First-principles data

Q: What does r2SCAN molecular dynamics give for one impact of a neutral 5 eV H atom on surface obtained by adding 10.2 Cl atoms per nm² to pristine Si(100) with tilted dimers in p(2×2) order (normal incidence, aim point 0.1 Å from the highest-lying Si, line–atom distances 1.85 Å (Cl, 1.0 Å above top) and 0.10 Å (Si, at top), 0 K slab) (remark: not checked against measurements; one trajectory, not a mean)?
A: The reflected H kinetic energy is 4.47 eV, the final-to-initial energy ratio of scattered H is 89.5 %, the H reflection angle (from the surface normal) is 18 deg and the deflection angle of the reflected H from its incoming direction is 162 deg.